First-principles data

hexagonal gallium(III) nitride, B_Ga-Cd_Ga pair, charge 0, spin 1/2, about C1 symmetry, nucleus: Ga with 4 N at 1.94 to 2.00 Å, 3.28 Å from the atom with the most spin; DD-PBE0 on HSE06 geometries (remark: the isotropic part lacks core polarization); isotropic hf interaction constant a of ⁶⁹Ga -13.3 MHz; ⁶⁹Ga anisotropic hyperfine parameter b (A∥ = a + 2b) 0.48 MHz